Calculated properties

r2SCAN meta-GGA run on cubic BAs (space group F-43m), interstitial Ni, in the lowest form on its migration path (remark: not checked against measurements) finished: V_rel (q = 0) = 8.0 Å³
HSE06 hybrid DFT run on Si, defect pair of a substitutional S dopant and a substitutional Zn dopant, in its lowest form at each charge finished: defect relaxation volume in charge state +1 at E_F = E_VBM = 2.1 Å³, defect relaxation volume in charge state +1 at E_F = E_CBM = -0.8 Å³, minimum dE_f/dε over defect orientations for biaxial tensile strain in the (001) plane, q = +1, E_F at the VBM = -50 meV/%, upper bound over defect orientations of the formation energy change per unit tensile biaxial strain in the (001) plane, charge +1, Fermi level at VBM = 1 meV/%, strain sensitivity of the defect formation energy under [110] uniaxial tensile stress, signed minimum over orientations (q = +1, Fermi level at VBM) = -36 meV/%, upper limit over orientations of the formation energy vs. tensile strain slope, uniaxial stress along [110], charge +1, Fermi energy at the valence band edge = 27 meV/%
HSE06 hybrid DFT run on ordered Hf0.5Zr0.5O2 (space group Pc), defect pair of C replacing O and Y replacing Hf, an ordered alloy, in its lowest form at each charge (remark: not checked against measurements) finished: defect relaxation volume in charge state +1 at E_F = E_VBM = 11.1 Å³, defect relaxation volume in charge state +1 at E_F = E_CBM = 12.9 Å³, strain derivative of the defect formation energy, dE_f/dε, for biaxial tension in the (001) plane, q = +1, E_F at the VBM = -251 meV/%, dE^f/dε under [100] uniaxial tension, charge state +1, E_F = E_V = -25 meV/%
r2SCAN meta-GGA run on zircon (ZrSiO4), defect pair of P replacing Si and Y replacing Zr, in its lowest form at each charge (remark: not checked against measurements) finished: V_rel (q = 0) = 6.2 Å³, biaxial strain coefficient of the formation energy, (001) plane, tensile strain positive, charge state q = 0 = -161 meV/%, dE_f/dε (uniaxial stress ∥ [100], tensile ε > 0, q = 0) = -77 meV/%